{"formula": "SrHg2", "sg": "Imma", "xc": "derived from the RPA on formation and cohesion (on PBEsol's orbitals)", "formation energy of a compound per Hg atom by the RPA [eV]": -0.80}